Calculated properties

Q: What does LDA give for wurtzite ZnO with Sr on 16.7% of the cation sites (stress-free, one quasi-random Zn40Sr8O48 cell) (remark: the same calculation in r2SCAN+rVV10 missed its lab check)?
A: The optical permittivity perpendicular to c is 4.63 and the optical permittivity along c is 4.68.